DFT results

At the GGA-PBEsol level, a neutral missing indium atom (next to 2 N) in In$_{6}$NPSb$_{4}$ (#25) (simulation box of 24 atoms) shows a density of states within about 0.4 eV of the Fermi level of 0.312 states/eV per atom. According to r²SCAN, a barium substitutional on calcium in ordered Sr$_{0.5}$Ca$_{0.5}$N$_{2}$ (#5) (11.1% Ba-doped) has a density of states within about 0.4 eV of the Fermi level of 0.458 states/eV per atom. At the r²SCAN level, an iron substitutional on vanadium in L12 VPd$_{3}$ (site fraction 1/8) shows a density of states within about 0.4 eV of the Fermi level of 0.893 states/eV per atom, a spin polarisation near the Fermi level of 50.16 % and a largest spin moment on one atom of 3.555 μB. At the r²SCAN level, SrAu$_{4}$Sb (#216) shows a density of states within about 0.4 eV of the Fermi level of 0.334 states/eV per atom. According to HSE, neutral antisite lanthanum on the calcium sublattice in BaCa$_{2}$LaAg$_{4}$ (#166) (simulation box of 32 atoms) has a density of states within about 0.4 eV of the Fermi level of 0.611 states/eV per atom. At the OFR2 level, RuSn$_{2}$ (#140) shows a density of states within about 0.4 eV of the Fermi level of 0.655 states/eV per atom. At the GGA-PBEsol level, neutral antisite platinum on the germanium sublattice in Pt$_{5}$PdGe$_{2}$Si (#8) (simulation box of 27 atoms) shows a density of states within about 0.4 eV of the Fermi level of 0.421 states/eV per atom. At the LDA level, a silicon substitutional on germanium (9-fold site) in Sc$_{3}$Ni$_{4}$Ge$_{4}$ (#71) (site fraction 1/12) shows a density of states within about 0.4 eV of the Fermi level of 0.577 states/eV per atom. At the GGA-PBEsol level, neutral antisite molybdenum on the niobium sublattice in NbW$_{5}$Mo$_{2}$ (#139) (simulation box of 32 atoms) shows a density of states within about 0.4 eV of the Fermi level of 0.474 states/eV per atom. According to GAM, Ir substituting for Pt in Ti3Pt (Pm-3n) (25% Ir) has a density of states within about 0.4 eV of the Fermi level of 1.331 states/eV per atom. At the HSEsol level, a neutral missing silicon atom (site 3 of 3) in NbWSi$_{3}$C$_{5}$ (#156) (simulation box of 40 atoms) shows a density of states within about 0.4 eV of the Fermi level of 0.250 states/eV per atom. At the vdW-DF3-opt1 level, TaWN$_{2}$ (#156) shows a density of states within about 0.4 eV of the Fermi level of 0.599 states/eV per atom. According to vdW-DF3-opt1, a calcium substitutional on lanthanum (next to 6 La, 2 Mg and 6 Zn) in ordered Mg$_{0.25}$Zn$_{0.75}$La (#47) (site fraction 1/16) has a density of states within about 0.4 eV of the Fermi level of 0.967 states/eV per atom. At the GGA-PBEsol level, neutral antisite magnesium on the lanthanum sublattice in Mg$_{4}$LaCu (#189) (simulation box of 54 atoms) shows a density of states within about 0.4 eV of the Fermi level of 0.620 states/eV per atom. According to r²SCAN+rVV10, an iron substitutional on chromium in Hf$_{2}$TiCrN$_{4}$ (#119) (site fraction 1/4) has a density of states within about 0.4 eV of the Fermi level of 0.359 states/eV per atom, a spin polarisation near the Fermi level of 8.86 % and a largest spin moment on one atom of 3.220 μB. At the GAM level, Sc substituting for Ti in TiTaNb (P3m1) (1 in 9) shows a density of states within about 0.4 eV of the Fermi level of 1.573 states/eV per atom. At the r²SCAN+SOC level, a neutral Y vacancy (3-fold site) in Y3N2 (R-3m) (35-atom cell) shows a density of states within about 0.4 eV of the Fermi level of 0.531 states/eV per atom. According to r²SCAN, a neutral missing nitrogen atom (site 6 of 6) in Cr$_{3}$NbTi$_{2}$N$_{6}$ (#156) (simulation box of 48 atoms) has a density of states within about 0.4 eV of the Fermi level of 0.268 states/eV per atom, a spin polarisation near the Fermi level of -17.91 %, a net spin moment of the cell of 30.14 μB and a largest spin moment on one atom of 2.546 μB. At the LDA level, neutral antisite titanium on the molybdenum sublattice (next to 4 Mo and 4 Ti) in TiNbMo$_{2}$ (#216) (simulation box of 32 atoms) shows a density of states within about 0.4 eV of the Fermi level of 1.191 states/eV per atom. At the OFR2 level, ScPdGe (#157) shows a density of states within about 0.4 eV of the Fermi level of 0.535 states/eV per atom. According to r²SCAN, a boron substitutional on carbon (next to 2 Sc and 4 Ta) in ScTaC$_{2}$ (#59) (12.5% B-doped) has a density of states within about 0.4 eV of the Fermi level of 0.213 states/eV per atom. At the HISS level, Fe$_{2}$Ni$_{3}$Al$_{3}$ (#38) shows a density of states within about 0.4 eV of the Fermi level of 0.187 states/eV per atom, a spin polarisation near the Fermi level of 21.17 % and a largest spin moment on one atom of 3.376 μB. At the WC level, Zn$_{2}$Ga (#139) shows a density of states within about 0.4 eV of the Fermi level of 0.247 states/eV per atom. According to rev-vdW-DF2, a neutral Ba vacancy in BaMg6Sn2 (P4/mmm) (36-atom cell) (remark: doubtful) has a density of states within about 0.4 eV of the Fermi level of 0.390 states/eV per atom. At the r²SCAN level, a tantalum substitutional on vanadium (site 4 of 5) in V$_{12}$AuSi$_{3}$ (#47) (site fraction 1/24) shows a density of states within about 0.4 eV of the Fermi level of 1.113 states/eV per atom. According to r²SCAN, a neutral missing carbon atom in Ti$_{3}$CN$_{2}$ (#129) (simulation box of 48 atoms) has a density of states within about 0.4 eV of the Fermi level of 0.355 states/eV per atom. At the r²SCAN level, a nitrogen substitutional on carbon in Mo$_{2}$PtC (#164) (site fraction 1/9) shows a density of states within about 0.4 eV of the Fermi level of 0.668 states/eV per atom. At the HSE level, body-centered cubic Ta shows a density of states within about 0.4 eV of the Fermi level of 1.086 states/eV per atom, a shear modulus (Hill average) of 65.51 GPa, a Young's modulus (Hill average) of 177.5 GPa, an elastic constant C11 of 268.5 GPa, an elastic constant C12 of 170.5 GPa and an elastic constant C44 of 79.57 GPa. Measurements on it find a shear modulus of 69 GPa (0 K), a Young's modulus of 186 GPa (bulk), a C11 of 260.2 GPa (bcc, 298 K), a C12 of 154.46 GPa (cubic, single crystal, 298 K) and a C44 of 82 GPa (single crystal, 300 K). According to LDA, P substituting for N (site 1 of 3) in W2Mo3N5 (P-6m2) (6.67% P) has a density of states within about 0.4 eV of the Fermi level of 0.491 states/eV per atom. According to LDA, an indium substitutional on titanium in L12 TiAl$_{3}$ (site fraction 1/8) has a density of states within about 0.4 eV of the Fermi level of 0.552 states/eV per atom. According to GGA-PBEsol, neutral antisite tellurium on the antimony sublattice in NpSbTe (#129) (simulation box of 24 atoms) has a density of states within about 0.4 eV of the Fermi level of 2.295 states/eV per atom, a spin polarisation near the Fermi level of 90.14 %, a net spin moment of the cell of 30.03 μB and a largest spin moment on one atom of 3.634 μB. At the AM05+SOC level, UAl$_{3}$ (#221) (remark: not the ground state) shows a density of states within about 0.4 eV of the Fermi level of 1.540 states/eV per atom, a largest spin moment on one atom of 1.477 μB and a largest orbital moment on one atom, in size of 1.587 μB.